At the r2SCAN+U level, Mn2 O6 Pt1 (No. 162) shows a heat of formation of -1.44 eV per atom. According to r2SCAN+rVV10, Br4 Cd1 Li2 (No. 65) has a heat of formation of -1.44 eV per atom.